First-principles data

[hybrid DFT (HSE06)] α-Al2O3 [R-3c], C on O's site next to Ca on Al's site, charge -1, spin 1, about C1 symmetry, nucleus: Ca with 5 O at 2.07 to 2.34 Å and 1 C at 2.34 Å, part of the defect, 2.34 Å from the atom with the most spin (remark: the isotropic part lacks core polarization): smallest-magnitude principal value of the ⁴³Ca hyperfine tensor = -13.1 MHz, ⁴³Ca hyperfine tensor eigenvalue of intermediate absolute value = -13.2 MHz, ⁴³Ca hyperfine tensor eigenvalue of largest absolute value = -22.4 MHz